Calculated properties

## MnScVO4 (P4122), (001) surface
DFT-r2SCAN results
remark: on (001), next to Mn and O
r2SCAN activation energy for H2 dissociation from the gas phase: 0.21 eV
r2SCAN TS energy for H2 dissociation relative to the gas-phase molecule and clean surface: 0.21 eV
dissociative chemisorption energy of H2 with fragments on neighbouring sites at the r²SCAN level: -0.11 eV

## orthorhombic CaTiN2 (Pmmn), (0 0 1) face
DFT-r2SCAN results
remark: on (001), nearest to Ca and N
r2SCAN activation energy for H2 dissociation from the gas phase: 0.09 eV
r²SCAN barrier height ΔE‡ for dissociating adsorbed H2: 0.17 eV
r2SCAN TS energy for H2 dissociation relative to the gas-phase molecule and clean surface: 0.09 eV

## rhombohedral Hf4TlC2Bi3 (R-3m), (0001) face
DFT-r2SCAN results
remark: on (0001), next to Bi
r2SCAN activation energy for H2 dissociation from the gas phase: 3.04 eV
r2SCAN TS energy for H2 dissociation relative to the gas-phase molecule and clean surface: 3.04 eV
dissociative chemisorption energy of H2 with fragments on neighbouring sites at the r²SCAN level: 2.95 eV

## monoclinic Mg2CrV6O12 (Cc), (0 1 0) face
DFT-r2SCAN results
remark: on the first side of (010), next to Cr and V
r2SCAN activation energy for H2 dissociation from the gas phase: 1.11 eV
r2SCAN TS energy for H2 dissociation relative to the gas-phase molecule and clean surface: 1.11 eV
dissociative chemisorption energy of H2 with fragments on neighbouring sites at the r²SCAN level: 0.57 eV

## monoclinic CaLa2SnO6 (P21/c), (0 1 0) face
DFT-r2SCAN results
remark: on (010), next to Ca, La and O
r2SCAN activation energy for H2 dissociation from the gas phase: 0.1 eV
r²SCAN barrier height ΔE‡ for dissociating adsorbed H2: 0.23 eV
r2SCAN TS energy for H2 dissociation relative to the gas-phase molecule and clean surface: 0.10 eV
dissociative chemisorption energy of H2 with fragments on neighbouring sites at the r²SCAN level: -0.35 eV

## monoclinic La2NiHfO6 (P21/c), (0 1 0) face
DFT-r2SCAN results
remark: on (010), next to Hf, La and O
r2SCAN activation energy for H2 dissociation from the gas phase: 0.15 eV

## Ta4O9 (C2/c), (31-1) surface
the study of a molecule's splitting in DFT (r2SCAN, on a path from the gas that only a learned potential relaxed) results
remark: on (31−1)
r2SCAN activation energy for H2 dissociation from the gas phase: 0 eV

## monoclinic Hf4TlC3Bi (P21/m), (0 0 1) face
DFT-r2SCAN results
remark: on (001), next to Tl
r2SCAN activation energy for H2 dissociation from the gas phase: 0.73 eV
r2SCAN TS energy for H2 dissociation relative to the gas-phase molecule and clean surface: 0.73 eV
dissociative chemisorption energy of H2 with fragments on neighbouring sites at the r²SCAN level: 0.02 eV

## rhombohedral SrLaAsTe (R3m), (11-20) face
DFT-r2SCAN results
remark: on (11−20), next to As and La
r2SCAN activation energy for H2 dissociation from the gas phase: 0.05 eV
r²SCAN barrier height ΔE‡ for dissociating adsorbed H2: 0.24 eV
r2SCAN TS energy for H2 dissociation relative to the gas-phase molecule and clean surface: 0.05 eV

## NiRhCu2ZnAl3 (R3m), (0001) surface
DFT-r2SCAN results
remark: on the first side of (0001), next to Cu
r2SCAN activation energy for H2 dissociation from the gas phase: 0.43 eV
r²SCAN barrier height ΔE‡ for dissociating adsorbed H2: 0.63 eV
r2SCAN TS energy for H2 dissociation relative to the gas-phase molecule and clean surface: 0.43 eV

## trigonal Pd2V5Mo2N6 (P3m1), (0001) face
DFT-r2SCAN results
remark: on the second side of (0001), next to Pd
r2SCAN activation energy for H2 dissociation from the gas phase: 0.02 eV
r²SCAN barrier height ΔE‡ for dissociating adsorbed H2: 0.18 eV
r2SCAN TS energy for H2 dissociation relative to the gas-phase molecule and clean surface: 0.02 eV
dissociative chemisorption energy of H2 with fragments on neighbouring sites at the r²SCAN level: -0.60 eV

## rhombohedral Ga4Ti7O16 (R-3m), (0001) face
DFT-r2SCAN results
remark: on the second side of (0001), next to Ga
r2SCAN activation energy for H2 dissociation from the gas phase: 0.78 eV
dissociative chemisorption energy of H2 with fragments on neighbouring sites at the r²SCAN level: -0.31 eV
r2SCAN TS energy for H2 dissociation relative to the gas-phase molecule and clean surface: 0.78 eV

## trigonal RhTi3Se6 (P-31m), (0001) face
DFT-r2SCAN results
remark: on (0001), with the saddle 0.15 eV below the gas
r2SCAN activation energy for H2 dissociation from the gas phase: 0 eV

## trigonal La6GaTe5 (P-3m1), (01-12) face
the study of a molecule's splitting in DFT (r2SCAN, on a path from the gas that only a learned potential relaxed) results
remark: on the second side of (01−12)
r2SCAN activation energy for H2 dissociation from the gas phase: 0 eV

## orthorhombic Cs4B5C25 (Amm2), (1 0 0) face
DFT-r2SCAN results
remark: on the second side of (100), next to B and Cs
r2SCAN activation energy for H2 dissociation from the gas phase: 1.17 eV
r²SCAN barrier height ΔE‡ for dissociating adsorbed H2: 1.30 eV
r2SCAN TS energy for H2 dissociation relative to the gas-phase molecule and clean surface: 1.17 eV
dissociative chemisorption energy of H2 with fragments on neighbouring sites at the r²SCAN level: 1.11 eV

## orthorhombic TiTa2Si6 (C222), (0 0 1) face
DFT-r2SCAN results
remark: on the TaSi2 side of (001), with the saddle 0.38 eV below the gas
r2SCAN activation energy for H2 dissociation from the gas phase: 0 eV

## Sr5In2Al3Sn (P-6m2), (0001) surface
DFT-r2SCAN results
remark: on the Sr side of (0001), next to In and Sr
r2SCAN activation energy for H2 dissociation from the gas phase: 0.47 eV
dissociative chemisorption energy of H2 with fragments on neighbouring sites at the r²SCAN level: -0.29 eV
r2SCAN TS energy for H2 dissociation relative to the gas-phase molecule and clean surface: 0.47 eV

## cubic BaZrO3 (Pm-3m), (100) surface
DFT-r2SCAN results
remark: on (100), nearest to O
r2SCAN activation energy for H2 dissociation from the gas phase: 0.25 eV
r²SCAN barrier height ΔE‡ for dissociating adsorbed H2: 0.36 eV
r2SCAN TS energy for H2 dissociation relative to the gas-phase molecule and clean surface: 0.25 eV
dissociative chemisorption energy of H2 with fragments on neighbouring sites at the r²SCAN level: 0.18 eV

## orthorhombic Pr13In4As10 (Immm), (0 0 1) face
DFT-r2SCAN results
remark: on the Pr side of (001), next to In and Pr
r2SCAN activation energy for H2 dissociation from the gas phase: 0.09 eV
r²SCAN barrier height ΔE‡ for dissociating adsorbed H2: 0.18 eV
r2SCAN TS energy for H2 dissociation relative to the gas-phase molecule and clean surface: 0.09 eV

## Rb3Cr7O12 (C2/m), (001) surface
DFT-r2SCAN results
remark: on (001), next to Cr and O
r2SCAN activation energy for H2 dissociation from the gas phase: 0.19 eV
r²SCAN barrier height ΔE‡ for dissociating adsorbed H2: 0.33 eV
r2SCAN TS energy for H2 dissociation relative to the gas-phase molecule and clean surface: 0.19 eV

## X2-Y2SiO5 (C2/c), (0 0 1) face
DFT-r2SCAN results
remark: on (001), next to O and Y
r2SCAN activation energy for H2 dissociation from the gas phase: 0.17 eV
r²SCAN barrier height ΔE‡ for dissociating adsorbed H2: 0.34 eV
r2SCAN TS energy for H2 dissociation relative to the gas-phase molecule and clean surface: 0.17 eV
dissociative chemisorption energy of H2 with fragments on neighbouring sites at the r²SCAN level: -0.28 eV

## tetragonal Rh7PdZn6Te (P4mm), (0 0 1) face
DFT-r2SCAN results
remark: on the Pd side of (001), with the saddle 0.25 eV below the gas
r2SCAN activation energy for H2 dissociation from the gas phase: 0 eV

## tetragonal ThRu2Si2 (I4/mmm), (0 0 1) face
DFT-r2SCAN results
remark: on (001), next to Si and Th
r2SCAN activation energy for H2 dissociation from the gas phase: 0.28 eV
r²SCAN barrier height ΔE‡ for dissociating adsorbed H2: 0.39 eV
r2SCAN TS energy for H2 dissociation relative to the gas-phase molecule and clean surface: 0.28 eV
dissociative chemisorption energy of H2 with fragments on neighbouring sites at the r²SCAN level: 0.07 eV

## La2NdAlBr3 (P4/mmm), (100) surface
DFT-r2SCAN results
remark: on the LaNdAlBr side of (100), nearest to Al and Nd
r2SCAN activation energy for H2 dissociation from the gas phase: 0.23 eV
r²SCAN barrier height ΔE‡ for dissociating adsorbed H2: 0.46 eV
r2SCAN TS energy for H2 dissociation relative to the gas-phase molecule and clean surface: 0.23 eV
dissociative chemisorption energy of H2 with fragments on neighbouring sites at the r²SCAN level: -0.16 eV